According to DFT-PBEsol, the band of the antisymmetric Si-Cl stretch of Cl bonded to Si (one mode per cell) at the reacting site after the step SiCl2(g) → SiCl2* (at the two atoms of one dimer (bare Si and bare Si)) on clean (2 × 1) Si(001) surface (slab model with a cell area of 2.4 nm²) (remark: the product may have lower forms) has an ω_harm of 559 cm-1.

According to HSE06 at r2SCAN's lattice, Si on Hf's site next to interstitial Cu in monoclinic HfO2 (P21/c) (charge -1, C1 symmetry, local vibrational mode: the 2nd highest of 2, mainly a stretch of O-Si) (remark: its lab check passed, but had no case like this; may lie within the host's longitudinal optical band) has a harmonic vibrational wavenumber of 838 cm-1.

According to ωB97X-D3(BJ), gaseous CrCl3⁺ (triplet, cation of: chromium trichloride) has a vibrational wavenumber in the harmonic approximation (mode 1 out of 6, lowest first) of 25 cm-1, a vibrational wavenumber in the harmonic approximation (mode 2 out of 6, lowest first) of 66 cm-1, a vibrational wavenumber in the harmonic approximation (mode 3 out of 6, lowest first) of 137 cm-1, a vibrational wavenumber in the harmonic approximation (mode 4 out of 6, lowest first) of 441 cm-1, a vibrational wavenumber in the harmonic approximation (mode 5 out of 6, lowest first) of 531 cm-1 and a vibrational wavenumber in the harmonic approximation (mode 6 out of 6, lowest first) of 615 cm-1.

According to DFT-PBEsol, the band of the twist of NH2 bonded to two Si (mixed with the Mo-N stretch of N bonded to Mo and Si; the higher in wavenumber of 2 such; one mode per cell) at the reacting site after the step N-H* + MoF6 → N-MoF5* + HF on β-Si3N4(0001) covered with NH2 (6.0 nm⁻²) and NH (6.0 nm⁻²) (slab model with a cell area of 1.5 nm²) (remark: such values missed their lab check in r2SCAN+rVV10; the product may have lower forms) has an ω_harm of 1128 cm-1.

According to DFT-r2SCAN, B on Si's site next to Mg on Si's site in α-quartz SiO2 (P3221) (charge -1, C1 symmetry, local vibrational mode: the 2nd highest of 4) (remark: its lab check passed, but had no case like this) has a harmonic vibrational wavenumber of 1360 cm-1 and a harmonic vibrational frequency with the defect's ¹¹B replaced by ¹⁰B of 1397 cm-1.

At the DFT-r2SCAN level, a nearest-neighbor As_Si–H_i pair in 4H-SiC (P63mc, hexagonal) (4H polytype, charge 0, Cs symmetry, local vibrational mode: the highest of 3) shows a harmonic vibrational wavenumber of 1495 cm-1 and an ω_harm (defect H → D) of 1094 cm-1.